Calculated properties

Crystal; Case; Theory; Remark; Dispersion (1 s.d.) of zinc 2p core-level shifts among the 6 such sites occupied by zinc [eV]
amorphous mixed oxide of indium, gallium and zinc in the atomic proportions 1:4:1; "metal with a share of the trapped electrons at interstitial H (charge -1; with two electrons trapped on metals)"; r²SCAN ΔSCF; "not checked against measurements; a learned potential made the glass; some sites may ionize in a larger cell; some sites include a lasting rearrangement of the glass; most sites are probably less stable than at charge +1"; 0.20